First-principles data

crystal	space group	case	theory	remark	result	measured
Ru5Pt	Pmmn, #59	substitutional nickel on the ruthenium site (NiRu) (next to 1 Pt and 11 Ru), 5% Ni	DFT-r2SCAN	-	lattice constant a 2.717 Å; lattice constant b 12.90 Å; lattice constant c 4.702 Å; mean distance from the doped site to its 12 nearest neighbours 2.676 Å; change in volume per atom -0.679 %	-
Sb4SSe5	-	sheet	DFT-PBEsol	-	ionization potential 5.35 eV	-
SnBiSbTe4	R3m, #160	sheet, 1 layer	vdW-DF-cx	doubtful	ionization potential 5.05 eV	-
Hf2Zr4TiNbO16	Imm2, #44	-	DFT-PBEsol	doubtful	density of states within about 0.4 eV of the Fermi level 0.222 states/eV per atom; spin polarisation near the Fermi level 22.07 %	-
PtAu	R-3m	neutral Pt vacancy, 32-atom cell, Au-rich	PET-OMat-S (machine-learned potential)	-	defect formation energy 1.17 eV	-
rhodium	-	(111) film, about 11 Å thick, with Au for the outermost Rh	DFT (LDA)	-	density of states within about 0.2 eV of the Fermi level 1.135 states/eV per atom	-
Ag2GeS3	Cmc21	(100) surface, 17.5 Å film	LAK	-	electron affinity 4.31 eV	-
ordered InP0.4As0.6	R3m, #160	(11-20) face, 4.3 Å film	DFT-PBE	-	surface energy 0.39 J/m²	-
ordered HfS0.5Se1.5	P-3m1, #164	-	r2SCAN+D3(BJ)	-	hole mass (harmonic mean over directions) 0.286 m_e	-
titanium orthosilicate	Cmmm, #65	(010) face, 6.3 Å film	HSE03	-	computed smallest direct gap 2.696 eV	-
Sn3Ge2SiN8	Pm, #6	neutral missing tin atom (VSn) (site 1 of 3), 28-atom cell	DFT-r2SCAN	-	mean outward shift of the defect site's first shell of neighbours 0.099 Å; largest shift of a host atom 0.402 Å	-
tantalum phosphide	P-6m2, #187	substitutional hafnium on the tantalum site (HfTa), under -1.2% of biaxial strain in the (0001) plane, 1 in 18	TPSS	doubtful: it includes the strain energy of another functional's geometry	substitution energy -0.24 eV	-
ordered Mg0.5Zn0.5O	Cm, #8	(010) face, 6.5 Å film	DFT (LDA)	-	mean distance to the nearest neighbour 1.889 Å; distance between the film's outermost nuclei 4.950 Å; shortest distance between two atoms 1.838 Å	-
Ti3Sb	Pm-3n	-	DFT-r2SCAN	-	lattice constant a 5.210 Å	a = 5.223 Å (A15)
Ti2HfCN2	I4/mmm	B substituting for C, 1 in 5	vdW-DF-cx	-	density of states within about 0.4 eV of the Fermi level 0.361 states/eV per atom	-
SnGe	P3m1	P substituting for Ge (site 2 of 3), 1 in 12	DFT-PBEsol	-	lattice constant a 4.334 Å; lattice constant c 10.60 Å; mean distance from the doped site to its 4 nearest neighbours 2.560 Å; change in volume per atom -0.199 %	-